Computed values

KNaMoO2F4 in No. 129, (001) facet, O termination above Na by DFT (r2SCAN) → surface energy σ 0.23 J/m²
cubic Laves phase GdAl2, (110) facet, a half layer of Al termination above GdAl by DFT (r2SCAN) → surface energy σ 1.39 J/m²
ScRhSi2 in No. 62, (001) facet, Sc termination above Si by DFT (r2SCAN) → surface energy σ 1.99 J/m²
LaNi3 in No. 166, (01-12) facet, 3 Ni termination above La by DFT (r2SCAN) → surface energy σ 1.49 J/m²
LaAuOSe in No. 67, (023) facet, Se termination above La by DFT (r2SCAN) → surface energy σ 0.70 J/m²
Sc3C in No. 166, (0001) facet, a half layer of C termination above Sc by DFT (r2SCAN) → surface energy σ 0.94 J/m²
La3SiN4F in Pnma, (100) surface, ending in NF over 2 La by DFT (r2SCAN) → surface energy σ 1.45 J/m²
diamond cubic Si, (110) facet, Si termination above Si by DFT (r2SCAN) → surface energy σ 1.73 J/m² [experiment: surface energy = 1.81 J/m² (single crystal, (110) face, double cantilever beam)]
CoSeO4·5H2O in No. 2, (01-1) facet, H (out of OH3) termination above H (out of OH), O, a half layer of O, H, H, a half layer of O, O (out of OH), SeH, OH2 (out of OH3) and H by r2SCAN+U+rVV10 → surface energy σ 0.32 J/m²
InNb3O9 in No. 4, (10-2) facet, 2 O termination above 2 O and O by DFT (r2SCAN) → surface energy σ 0.73 J/m²
GaPO4 in C2221, (110) surface, ending in GaO over O by DFT (r2SCAN) → surface energy σ 0.97 J/m²
Bi2O2Se in No. 15, (110) facet, Se termination above Bi by r2SCAN+rVV10 → surface energy σ 0.35 J/m²
GaV4S8 in F-43m, (110) surface, ending in S over S and V by DFT (r2SCAN) → surface energy σ 0.60 J/m²
AgSb2F12 in P-1, (100) surface, ending in F over 2 F by r2SCAN+rVV10 → surface energy σ 0.22 J/m²
LaZnSn in No. 194, (10-10) facet, a half layer of La termination above ZnSn by DFT (r2SCAN) → surface energy σ 1.28 J/m²
CrVO4-III, (112) facet, a half layer of O termination above a half layer of O and O by r2SCAN+U → surface energy σ 1.08 J/m²